Simulation summary

formula & space group & method & polycrystalline P-wave velocity [km/s] & transverse acoustic velocity vT in polycrystalline form [km/s] & elastic-constant Debye temperature TD [K] \\
\hline
Al2Ga2P3Sb & Cm & PBEsol & 5.869 & 3.340 & 393.3 \\
Na3SbS4 & P-43m & PET-OMAD-S (machine-learned potential) & 4.205 & 2.382 & 257.9 \\
KRbLaYTe3S & Pm & HISS & 3.464 & 1.995 & 199.5 \\
In4Ca2SO7 & R3m & PBEsol & 5.242 & 2.429 & 330.5 \\
intermetallic NbRhPb & F-43m & SevenNet-l3i5+D3(BJ) (machine-learned potential) & 3.675 & 0.914 & 114.1 \\
Ru4Al3Ga & Im-3m & r²SCAN & 6.611 & 3.646 & 510.3 \\
Cu3Ni3Ru3NbTa2 & P-1 & PBEsol & 5.694 & 3.016 & 426.6 \\
aluminum indium arsenide AlIn2As3 & P6_322 & HISS & 4.205 & 1.827 & 221.8 \\
AlGa2NP2 & Imm2 & N12 & 6.849 & 3.876 & 506.6 \\
intermetallic Pd7Hg & Fm-3m & PET-MAD-S 1.6 (machine-learned potential) & 4.127 & 1.833 & 247.0 \\
intermetallic ZrAgGa & F-43m & PBEsol & 4.741 & 2.352 & 289.9 \\
intermetallic BaSrLaCa3 & I4/mmm & PBEsol & 3.061 & 1.747 & 164.0 \\
nickel tin antimonide Ni6SnSb & P-6m2 & PBEsol & 5.412 & 2.724 & 392.7 \\
intermetallic Pt3CdAg & P2/m & PBEsol & 4.125 & 1.914 & 255.6 \\
cobalt iridium germanide CoIrGe2 & Pmn2_1 & PBEsol & 4.605 & 2.212 & 305.4 \\
Ca3GeO5 & P-43m & rigid-ion Morse (force field) & 5.990 & 2.521 & 345.4 \\